crystal & symmetry & system & theory & remark & effective activation energy at 300 °C of diffusion by the Nb vacancy, formation plus migration (in the basal plane) [eV] & effective activation energy at 300 °C of diffusion by the Nb antisite-vacancy pair, formation plus migration (in the basal plane) [eV] & effective activation energy at 300 °C of diffusion by the Si antisite-vacancy pair, formation plus migration (in the basal plane) [eV] & effective activation energy at 300 °C of diffusion by the divacancy, formation plus migration (in the basal plane) [eV] & effective activation energy at 300 °C of diffusion by the Nb interstitial, formation plus migration (in the basal plane) [eV] \\
\hline
niobium disilicide & P6₂22 & 0.2 at.% excess Si & RPBE + dilute-defect thermodynamics & the same calculation in r2SCAN missed its lab check on diffusion in compounds; a lower path may exist & 4.70 & 10.26 & 4.14 & 5.57 & 8.70 \\